DFT results

spinel trinickel tetrasulfide; G₀W₀@r2SCAN; inelastic mean free path of electrons at 5 eV from one-shot GW 2.14 nm; τh at 2 eV (G₀W₀) 4.9 fs; hole IMFP at 2 eV (G0W0) 0.5 nm
Ti3Ru4Si (R-3m); G₀W₀@r2SCAN; inelastic mean free path of electrons at 5 eV from one-shot GW 1.3 nm